Simulation summary

[HISS] alpha-gallium nitride, gallium-site manganese next to a nitrogen-site vacancy, μ_tot(q = +2) = 3 μB, μ_tot(q = +1) = 4 μB (remark: a lower electronic state was found; such barriers missed their lab check, and real ones can be far lower): nonradiative electron capture barrier in the Marcus approximation, charge state +2 before capture = 2.16 eV, classical thermal barrier for hole capture from the 1D configuration-coordinate model, starting charge state +1 = 0.00 eV, Marcus-theory energy barrier to hole capture, initial charge +1 = 0.00 eV
[r2SCAN meta-GGA] diffusion of S along the Σ11 (113)[11̄0] symmetric tilt GB in fcc Ir (remark: this method missed its lab check): segregation energy, E_seg, with respect to the most stable bulk site in Ir (negative for attraction) = -0.90 eV